Simulation summary

Calculations on Ge_{Al} in ordered YSc₀.₅Al₀.₅N₂ in I4̄ (1 in every 4 substituted) with SCAN (remark: doubtful: the moment doesn't fit the electron count, so bands are partly filled on this k-mesh) yield a net spin moment of the cell of 0.688 μB and a largest spin moment on one atom of 0.067 μB.
Calculations on AgAt in F-43m with PET-MAD-S 1.6 (machine-learned potential) yield a volume of 38 Å³/atom.
With DFT-r2SCAN, we obtain for Ti₂Pd₃ in Cmcm an energy of formation of -0.6 eV/atom.
With DFT-PBEsol, we obtain for neutral Va_{U} in CsUZrTe₅ in Pmma (supercell of 32 atoms) a density of states within about 0.4 eV of the Fermi level of 0.864 states/eV per atom, a spin polarisation near the Fermi level of 46.14 % and a largest spin moment on one atom of 1.532 μB.